{"compound": "NbMoS4", "space_group": "P-6m2", "system": "+1.5% uniaxial deformation along [11-20]", "method": "GFN1-xTB (tight binding)", "near-Fermi-level density of states (DOS, window half-width ≈ 0.2 eV) [states/eV per atom]": 0.750, "E(ε) − E(0) [meV per atom]": 1.437, "stress along the uniaxial loading direction (positive for tension) [GPa]": 1.664}
{"compound": "WC-type tantalum mononitride", "method": "r²SCAN", "near-Fermi-level density of states (DOS, window half-width ≈ 0.2 eV) [states/eV per atom]": 0.028, "Hill-averaged shear modulus GH [GPa]": 258.7, "VRH Young's modulus [GPa]": 626.5, "single-crystal elastic constant C11 [GPa]": 680.9, "single-crystal elastic constant C12 [GPa]": 213.1, "single-crystal elastic constant C13 [GPa]": 150.8, "observed": "TaN (hexagonal): Young's modulus = 590 GPa"}
{"compound": "WTi2Se6", "space_group": "C2/m", "method": "LDA", "near-Fermi-level density of states (DOS, window half-width ≈ 0.2 eV) [states/eV per atom]": 0.572}
{"compound": "AuCu3Ge4", "space_group": "P2/m", "system": "[100] axis strained by +3%, remaining dimensions unchanged", "method": "GGA-PBEsol", "near-Fermi-level density of states (DOS, window half-width ≈ 0.2 eV) [states/eV per atom]": 0.359, "E(ε) − E(0) [meV per atom]": 7.802, "stress along the uniaxial loading direction (positive for tension) [GPa]": 5.268}
{"compound": "NbC (niobium(IV) carbide)", "space_group": "P-6m2", "method": "TPSS", "near-Fermi-level density of states (DOS, window half-width ≈ 0.2 eV) [states/eV per atom]": 0.843, "⟨vF⟩ [10⁵ m/s]": 3.594}
{"compound": "HfTa2MoC4", "space_group": "R3m", "method": "WC", "near-Fermi-level density of states (DOS, window half-width ≈ 0.2 eV) [states/eV per atom]": 0.325}
{"compound": "NbSi2 (niobium disilicide)", "space_group": "Cmcm", "method": "r2SCAN+SOC", "near-Fermi-level density of states (DOS, window half-width ≈ 0.2 eV) [states/eV per atom]": 0.379}
{"compound": "LaTiO3 (lanthanum titanium trioxide)", "space_group": "Pm-3m", "system": "in the unit cell of LaCoO3", "method": "GGA-PBEsol", "near-Fermi-level density of states (DOS, window half-width ≈ 0.2 eV) [states/eV per atom]": 0.359}
{"compound": "ordered Ta0.5Nb0.5Ir", "space_group": "P4/mmm", "system": "(001) plane strained biaxially by -1.6%", "method": "GGA-PBEsol", "near-Fermi-level density of states (DOS, window half-width ≈ 0.2 eV) [states/eV per atom]": 0.811, "E(ε) − E(0) [meV per atom]": 11.30, "mean biaxial stress (tension positive) [GPa]": -6.882}
{"compound": "Ge2Si", "space_group": "I4/mmm", "method": "optB88-vdW", "remark": "doubtful", "near-Fermi-level density of states (DOS, window half-width ≈ 0.2 eV) [states/eV per atom]": 0.479}
{"compound": "NbSnS4", "space_group": "P-6m2", "method": "GGA-PBE", "near-Fermi-level density of states (DOS, window half-width ≈ 0.2 eV) [states/eV per atom]": 0.567}
{"compound": "TaWS2Se2", "space_group": "P3m1", "system": "ε_biax = -2.4% in the (0001) plane, all other strains zero", "method": "PBE+D3(BJ)", "near-Fermi-level density of states (DOS, window half-width ≈ 0.2 eV) [states/eV per atom]": 0.441, "E(ε) − E(0) [meV per atom]": 18.82, "mean biaxial stress (tension positive) [GPa]": -6.638}
{"compound": "TiMoSe2Te2", "system": "2D slab, in the unit cell of WMoSe2Te2", "method": "r²SCAN", "near-Fermi-level density of states (DOS, window half-width ≈ 0.2 eV) [states/eV per atom]": 0.493}
{"compound": "Zr3Mo3GaSn", "space_group": "R3", "system": "at a pressure of 12 GPa", "method": "r2SCAN+rVV10", "near-Fermi-level density of states (DOS, window half-width ≈ 0.2 eV) [states/eV per atom]": 0.962}
{"compound": "CuGaO2", "space_group": "R3m", "system": "at 1.5 GPa", "method": "LDA+U", "near-Fermi-level density of states (DOS, window half-width ≈ 0.2 eV) [states/eV per atom]": 0.287, "⟨vF⟩ [10⁵ m/s]": 1.817}
{"compound": "Sr2LuIn", "space_group": "Fm-3m", "method": "revPBE", "near-Fermi-level density of states (DOS, window half-width ≈ 0.2 eV) [states/eV per atom]": 0.550, "⟨vF⟩ [10⁵ m/s]": 3.838}
{"compound": "PbCdSnTe4", "space_group": "R3m", "system": "[0001] axis strained by -4.5%, remaining dimensions unchanged", "method": "GGA-PBE", "near-Fermi-level density of states (DOS, window half-width ≈ 0.2 eV) [states/eV per atom]": 0.510}
{"compound": "Ti2Nb2CN3", "space_group": "Pmmm", "system": "+2% biaxial strain in the (100) plane", "method": "revTPSS", "remark": "doubtful: the k-mesh, or the interpolation on it, may be too coarse", "near-Fermi-level density of states (DOS, window half-width ≈ 0.2 eV) [states/eV per atom]": 0.397}
{"compound": "Ni3In2", "space_group": "R-3m", "method": "GGA-PBE", "near-Fermi-level density of states (DOS, window half-width ≈ 0.2 eV) [states/eV per atom]": 0.505}
{"compound": "hexagonal Ti3Sn", "system": "[11-20], [0001] shear strain component = +1.5%", "method": "GGA-PBE", "near-Fermi-level density of states (DOS, window half-width ≈ 0.2 eV) [states/eV per atom]": 1.036}
{"compound": "PbIn", "space_group": "I-4m2", "method": "GGA-PBE", "remark": "doubtful", "near-Fermi-level density of states (DOS, window half-width ≈ 0.2 eV) [states/eV per atom]": 0.642}
{"compound": "NbMoN2", "space_group": "P-6m2", "system": "at a pressure of 2.5 GPa", "method": "r²SCAN", "near-Fermi-level density of states (DOS, window half-width ≈ 0.2 eV) [states/eV per atom]": 0.382}
{"compound": "CoNi", "space_group": "R-3m", "method": "GGA-PBEsol", "near-Fermi-level density of states (DOS, window half-width ≈ 0.2 eV) [states/eV per atom]": 1.086, "⟨vF⟩ [10⁵ m/s]": 3.447, "degree of spin polarisation around EF [%]": -70.92, "maximum local spin moment [μ_B]": 1.618, "relative total energy (P2/m phase taken as zero) [meV per atom]": 4.31, "observed": "CoNi (Fm-3m): ordered moment = 1.8 μB (for Co, neutron diffraction)"}
{"compound": "ZrN (zirconium mononitride)", "space_group": "P63/mmc", "system": "[11-20], [0001] shear strain component = +1.5%", "method": "GGA-PBE", "near-Fermi-level density of states (DOS, window half-width ≈ 0.2 eV) [states/eV per atom]": 0.274, "E(ε) − E(0) [meV per atom]": 0.935, "shear stress [GPa]": 1.641}
{"compound": "Pt2Te3", "space_group": "R-3m", "system": "+3.6% uniaxial strain along [0001]", "method": "GGA-PBE", "near-Fermi-level density of states (DOS, window half-width ≈ 0.2 eV) [states/eV per atom]": 0.277}
{"compound": "MnVAs2", "space_group": "P-3m1", "method": "AM05", "near-Fermi-level density of states (DOS, window half-width ≈ 0.2 eV) [states/eV per atom]": 0.809, "⟨vF⟩ [10⁵ m/s]": 2.626, "degree of spin polarisation around EF [%]": -17.37, "maximum local spin moment [μ_B]": 2.404}
{"compound": "CdCo3O4", "space_group": "P-4m2", "method": "GGA-PBE", "remark": "not the ground state; doubtful", "near-Fermi-level density of states (DOS, window half-width ≈ 0.2 eV) [states/eV per atom]": 0.734, "degree of spin polarisation around EF [%]": -60.19}
{"compound": "L12 Au3Ag", "method": "r²SCAN", "near-Fermi-level density of states (DOS, window half-width ≈ 0.2 eV) [states/eV per atom]": 0.262, "Hill-averaged shear modulus GH [GPa]": 24.84, "VRH Young's modulus [GPa]": 70.37, "single-crystal elastic constant C11 [GPa]": 159.9, "single-crystal elastic constant C12 [GPa]": 130.8, "single-crystal elastic constant C44 [GPa]": 35.51}
{"compound": "VSnS4", "space_group": "Cmmm", "system": "at 3 GPa", "method": "GGA-PBE", "near-Fermi-level density of states (DOS, window half-width ≈ 0.2 eV) [states/eV per atom]": 0.370, "degree of spin polarisation around EF [%]": 62.59, "maximum local spin moment [μ_B]": 1.480}
{"compound": "Sr2ZrTaO6", "space_group": "P4/mmm", "method": "r²SCAN", "near-Fermi-level density of states (DOS, window half-width ≈ 0.2 eV) [states/eV per atom]": 0.219}
{"compound": "Nb2CAl", "space_group": "P63/mmc", "system": "in the unit cell of Nb2CSn", "method": "LAK", "near-Fermi-level density of states (DOS, window half-width ≈ 0.2 eV) [states/eV per atom]": 0.460}
{"compound": "ZrTaN2", "space_group": "P-3m1", "method": "LDA (VWN)", "near-Fermi-level density of states (DOS, window half-width ≈ 0.2 eV) [states/eV per atom]": 0.408, "⟨vF⟩ [10⁵ m/s]": 4.926}